DFT (r2SCAN) gives CCoSc (P4₂/mmc) a density ρ of 4.93 g/cm^3, a formation energy with respect to competing phases of 42 meV atom⁻¹, an E_coh of 5.84 eV per atom and a density of states at the Fermi level of 0.39 per eV per atom.
Experiment gives LiGaS2 (Pna21) a density of 2.94 g/cm³ (calculated X-ray density). r2SCAN+rVV10 gives lithium gallium sulfide (LiGaS₂) (P4̄m2) a density ρ of 3.00 g/cm^3, a formation energy with respect to competing phases of 18 meV atom⁻¹ and an E_coh of 3.87 eV per atom.
DFT (r2SCAN) gives Y3Sc7O14 (P1) a density ρ of 4.79 g/cm^3, a formation energy with respect to competing phases of 28 meV atom⁻¹, an E_coh of 7.08 eV per atom and a density of states at the Fermi level of 0.11 per eV per atom.
DFT (r2SCAN) gives NiSn₂ (Fm3̄m) a density ρ of 8.15 g/cm^3, a formation energy with respect to competing phases of 11 meV atom⁻¹, an E_coh of 3.82 eV per atom and a density of states at the Fermi level of 0.37 per eV per atom.
DFT (r2SCAN) gives Ba₃Ge₁₃Sr₄ (P2₁/m) a density ρ of 5.26 g/cm^3, an E_coh of 3.75 eV per atom and a density of states at the Fermi level of 0.17 per eV per atom.
r2SCAN+rVV10 predicts that Hg₂In₃S₁₂ScSn₂ (Imm2) has a density ρ of 4.98 g/cm^3, a formation energy with respect to competing phases of 33 meV atom⁻¹ and an E_coh of 3.63 eV per atom.
DFT (r2SCAN) predicts that C₈ITe₇Zr₁₆ (P6̄m2) has a density ρ of 7.30 g/cm^3, a formation energy with respect to competing phases of 23 meV atom⁻¹, an E_coh of 6.30 eV per atom and a density of states at the Fermi level of 0.27 per eV per atom.
r2SCAN+U gives MnTi4GeO12 (Cmmm) a density ρ of 4.68 g/cm^3 and a formation energy with respect to competing phases of 22 meV atom⁻¹.
DFT (r2SCAN) predicts that half-Heusler NiSbZr has a density ρ of 7.90 g/cm^3, a formation energy with respect to competing phases of 37 meV atom⁻¹, an E_coh of 4.99 eV per atom and a density of states at the Fermi level of 0.55 per eV per atom.
r2SCAN+rVV10 gives Ag₄Al₂CuF₁₂ (P1̄) a density ρ of 5.72 g/cm^3, a formation energy with respect to competing phases of 27 meV atom⁻¹ and an E_coh of 4.26 eV per atom.
DFT (r2SCAN) gives C₆Cr₃SbSnTe₂ (P2₁/m) a density ρ of 4.95 g/cm^3, a formation energy with respect to competing phases of 65 meV atom⁻¹, an E_coh of 5.20 eV per atom and a density of states at the Fermi level of 0.25 per eV per atom.
DFT (r2SCAN) gives TlLa2SbO6 (P21/c) a density ρ of 7.05 g/cm^3, a formation energy with respect to competing phases of 83 meV atom⁻¹ and an E_coh of 5.49 eV per atom.
DFT (r2SCAN) gives CsKCuPO4 (P21/c) a density ρ of 3.82 g/cm^3 and an E_coh of 4.55 eV per atom.
DFT (r2SCAN) predicts that Cu₂GeO₄Zn (C2/m) has a density ρ of 6.16 g/cm^3, a formation energy with respect to competing phases of 36 meV atom⁻¹ and an E_coh of 4.33 eV per atom.
r2SCAN+rVV10 predicts that CDy₂F₂ (P4/nmm) has a density ρ of 9.11 g/cm^3, a formation energy with respect to competing phases of 156 meV atom⁻¹ and a density of states at the Fermi level of 0.06 per eV per atom.
r2SCAN+rVV10 predicts that Cd₂Cl₃Li₂P (P4̄m2) has a density ρ of 3.41 g/cm^3 and an E_coh of 3.00 eV per atom.
r2SCAN+rVV10 predicts that CaNi₃Sr (P3̄m1) has a density ρ of 4.34 g/cm^3, a formation energy with respect to competing phases of 43 meV atom⁻¹, an E_coh of 3.82 eV per atom and a density of states at the Fermi level of 0.68 per eV per atom.
DFT (r2SCAN) predicts that ordered In₀.₅Al₀.₅Se₀.₅S₀.₅ (Ima2) has a density ρ of 4.31 g/cm^3, an E_coh of 3.79 eV per atom and a density of states at the Fermi level of 0.034 per eV per atom.
DFT (r2SCAN) predicts that BaLaGa3O7 (Cmm2) has a density ρ of 5.49 g/cm^3, a formation energy with respect to competing phases of -7 meV atom⁻¹ and an E_coh of 5.54 eV per atom.
DFT (r2SCAN) gives AsBi₃InY₄ (P4/nmm) a density ρ of 7.31 g/cm^3, a formation energy with respect to competing phases of 80 meV atom⁻¹, an E_coh of 4.26 eV per atom and a density of states at the Fermi level of 0.17 per eV per atom.
r2SCAN+rVV10 gives Ba₁₉Se₂₁ (P1̄) a density ρ of 4.91 g/cm^3, a formation energy with respect to competing phases of 43 meV atom⁻¹ and an E_coh of 4.71 eV per atom.
In experiments on Ca0.5Th0.5AsO4 (alloy, zircon, I41/amd), the density is 5.489 g/cm³ (X-ray density from lattice constants). DFT (r2SCAN) predicts that As₂CaO₈Th (I4̄) has a density ρ of 6.12 g/cm^3 and an E_coh of 5.59 eV per atom.
Measurements on ZrSiSe (tetragonal, P4/nmm) find a density of 5.98 g/cm³ (X-ray density). r2SCAN+rVV10 predicts that zirconium silicon selenide (ZrSiSe) (I4/mmm) has a density ρ of 5.70 g/cm^3, a formation energy with respect to competing phases of 103 meV atom⁻¹, an E_coh of 5.63 eV per atom and a density of states at the Fermi level of 0.17 per eV per atom.
r2SCAN+rVV10 predicts that Be₅KMg₂P₅ (P6₃/mmc) has a density ρ of 2.31 g/cm^3, a formation energy with respect to competing phases of 85 meV atom⁻¹ and an E_coh of 3.71 eV per atom.
DFT (r2SCAN) gives Mg₁₂Sc₂SiY (P2₁/m) a density ρ of 2.23 g/cm^3, a formation energy with respect to competing phases of 73 meV atom⁻¹, an E_coh of 2.43 eV per atom and a density of states at the Fermi level of 0.51 per eV per atom.
DFT (r2SCAN) gives Li₃Cu(SO₄)₂·2H₂O (P1) a density ρ of 2.51 g/cm^3, a formation energy with respect to competing phases of 35 meV atom⁻¹ and an E_coh of 4.16 eV per atom.
DFT (r2SCAN) gives Na2ZnTiO4 (Pc) a density ρ of 3.38 g/cm^3, a formation energy with respect to competing phases of 15 meV atom⁻¹ and an E_coh of 4.85 eV per atom.
DFT (r2SCAN) gives ordered BeSiSb₀.₅As₁.₅ (Pmma) a density ρ of 4.31 g/cm^3, a formation energy with respect to competing phases of 51 meV atom⁻¹ and an E_coh of 3.68 eV per atom.
Experiment gives B2O3 (amorphous) a density of 1.844 g/cm³ (291 to 298 K). Experiment gives B2O3 (phase not stated) a cohesive energy of 3145.7 kJ/mol, or 6.5206 eV per atom (298 K, standard enthalpy of atomisation). DFT (r2SCAN) predicts that boron trioxide (B₂O₃) (P1) has a density ρ of 1.71 g/cm^3, a formation energy with respect to competing phases of 38 meV atom⁻¹ and an E_coh of 6.69 eV per atom.
r2SCAN+rVV10 gives As₂BaCd₂ (I4/mmm) a density ρ of 6.52 g/cm^3, a formation energy with respect to competing phases of 55 meV atom⁻¹ and an E_coh of 2.95 eV per atom.
r2SCAN+rVV10 predicts that Ge₃Sc₄ (I4̄3d) has a density ρ of 4.74 g/cm^3, a formation energy with respect to competing phases of -2 meV atom⁻¹, an E_coh of 5.10 eV per atom and a density of states at the Fermi level of 0.11 per eV per atom.
Experimentally, ZnTi1.5O4 (alloy, spinel, Fd-3m) has a density of 4.52 g/cm³ (X-ray density). DFT (r2SCAN) gives Zn2Ti3O8 (Pc) a density ρ of 5.01 g/cm^3 and an E_coh of 5.82 eV per atom.